First-principles data

## ordered Rb0.5Li0.5DyO2 (space group Cmcm, No. 63)
r2SCAN shifted to the HSE06 gap results
refractive index at 589 nm (along a): 1.89
refractive index at 589 nm (along b): 1.86
refractive index at 589 nm (along c): 1.87

## NiPd8Al2 (space group Immm)
r²SCAN results
energy of formation: -0.43 eV per atom